DFT results

Q: What does HSE06 ΔSCF on r2SCAN+rVV10 geometries give for a surface Si atom (bonded to 3 Si, and to N of the adsorbate; 2.8 Å below the adsorbate-free surface's top heavy atom) beside reacted NF3 (split into N (on Si) and 3 × F (on Si)) on Si(100)-(2×1), with one OH and one H on each dimer, and every OH on the same side of the row (coverage 0.85 per nm²) (remark: other products may be lower)?
A: The core-level Si 2p3/2 binding energy (from the vacuum level of the adsorbate-free surface, calibrated to one measured line) is 104.35 eV and the core-level Si 2p3/2 binding-energy shift (relative to the substrate's own line) is 0.67 eV.

Task: estimate the HSE06 ΔSCF on r2SCAN+rVV10 geometries result for a surface Si atom (bonded to O and 2 C, and to F of the adsorbate; 1.3 Å below the adsorbate-free surface's top heavy atom) beside reacted MoF6 (split into CH3F5Mo (with CH3 from the slab, with no bond to the surface) and F (on Si)) on amorphous SiO2 with 2.1 OSiMe3 and 2.1 OH per nm² (coverage 0.69 per nm²) (remark: its lab check passed, but had no case like this; one small patch, and a learned potential made the glass; the surface is metastable, as it has a lower form; other products may be lower).
Answer: core-level Si 2p3/2 binding energy (from the vacuum level of the adsorbate-free surface, calibrated to one measured line) 107.13 eV and core-level Si 2p3/2 binding-energy shift (relative to the substrate's own line) -1.29 eV